First-principles data

Within HSE06 on r2SCAN geometries, an O atom (neighbours Ga at 1.80 Å (which has 4 O), In at 2.05 Å (5 O), In at 2.21 Å (5 O); 3.08 Å from the defect) at interstitial H (charge -1; as H on metal; nearest metals In at 1.8 Å, In at 2.8 Å, Zn at 3.1 Å, Ga at 3.1 Å and Zn at 3.3 Å) in a-InGaZnO4 obtained at a quenching rate of 270 K ps⁻¹ (remark: such values missed their lab check; a learned potential made the glass; usually not the lowest form at this charge) is found to have a ¹⁷O quadrupolar coupling constant C_Q of 5.67 MHz and an asymmetry parameter of the nuclear quadrupole interaction of 0.58.